Simulation summary

GaZn₂Ag₈ (C2/m, no. 12); r²SCAN; interband ε2 (3 eV): 5.4; interband ε2 (5 eV): 3.5
YRu3B2 (P6/mmm); r²SCAN; interband ε2 (0.5 eV): 57; interband ε2 (0.75 eV): 46; interband ε2 (1 eV): 52; interband ε2 (1.25 eV): 46; interband ε2 (1.5 eV): 19; interband ε2 (2 eV): 14
ZnRhNb₆ (I4/mmm, no. 139); r²SCAN; interband ε2 (3 eV): 17; interband ε2 (5 eV): 13
Ga₂Pd₃La₂ (Cmcm, no. 63); r²SCAN; interband ε2 (3 eV): 14; interband ε2 (5 eV): 6.8